1. WMoB8 (tungsten molybdenum boride) (P-6m2): r2SCAN meta-GGA density ρ 7.38 g/cm^3, formation energy ΔEcp relative to the most competing phases 8 meV/atom, E_coh per atom 6.56 eV per atom, total density of states (TDOS) at EF 0.10 per eV per atom
2. GaZr4C2S4 (P2/m): r2SCAN meta-GGA average volume per atom 17.1 Å³ per atom